| Crystal | Symmetry | System | Theory | Remark | Result | expt. |
|---|---|---|---|---|---|---|
| Mg2Sn5S5Se2 | R3m | biaxially strained by -0.8% in the (10-10) plane | DFT-HSE06 | - | computed band gap 0.0 eV | - |
| ZnIn2Se4 (zinc indium selenide) | P-42m | - | DFT-PBEsol | - | elastic constant C13 30.70 GPa; elastic constant C33 54.06 GPa; elastic constant C44 29.36 GPa; ν_VRH 0.275; polycrystalline P-wave velocity 3.469 km/s; transverse wave speed c_T in a polycrystalline solid 1.932 km/s | - |
| ε-plutonium | Im-3m | - | HISS | not the ground state | computed band gap 0.0 eV | band gap 0 eV (ε, bcc, metallic, no gap) |
| NaAlGeSe4 | I-4 | - | mBEEF | doubtful: it relaxed to a cell whose proportions differ from the given one's by over 8% | mean atomic volume 28 Å^3/atom | - |
| CsRbK2Pt2Te4 | C2 | - | DFT-HSE06 | - | computed band gap 1.7 eV | - |
| Sr3Mn2FeO9 | P3m1 | - | DFT-HSE06 | - | total magnetic moment per atom 0.3 μ_B/atom | - |
| MgLaNi2As2 | P-3m1 | - | DFT-HSE06 | - | computed band gap 0.0 eV | - |
| M'-gadolinium orthotantalate | - | - | HSE12s | - | directionally averaged hole effective mass (harmonic mean) 1.740 m_0; maximum site-projected spin moment 6.958 Bohr magnetons | - |